First-principles data

pair of neutral Ru and Lu atoms in vacuum, lowest electronic state found, spin-unrestricted by scalar-relativistic r2SCAN → expectation value of the total spin-squared operator S² at r = 0.8 Å 0.76, expectation value of the total spin-squared operator S² at r = 0.9 Å 0.75, expectation value of the total spin-squared operator S² at r = 1 Å 0.75, expectation value of the total spin-squared operator S² at r = 1.1 Å 0.76, expectation value of the total spin-squared operator S² at r = 1.2 Å 0.76, expectation value of the total spin-squared operator S² at r = 1.3 Å 0.76